First-principles data

Ir(CH2CHCH2)3 adsorbed on Ir(111) precovered with 1.9 CH2CHCH2 per nm², 1.61 nm² cell | rev-vdW-DF2 | d(C_ads–Ir_surf), shortest 2.07 Å | longest Ir-C bond length in the adsorbate 2.44 Å | d_max(C-C) within the adsorbate 1.49 Å | r(Ir–H) within the adsorbate 1.88 Å | r(C–H) within the adsorbate 1.22 Å